DFT (r2SCAN) gives Sc2GeS (R-3m) a formation energy of -1.53 eV per atom. DFT (r2SCAN) gives BiAu4Mg5 (P4/mmm, No. 123) a bulk modulus B of 74 GPa. hybrid DFT (HSE06) gives wurtzite-derived ZnSiN2 a formation energy of -0.88 eV per atom. r2SCAN, from the Fermi surface predicts that Ga3Ti2 (P4/m, No. 83) has an average plasma frequency of 3.59 eV.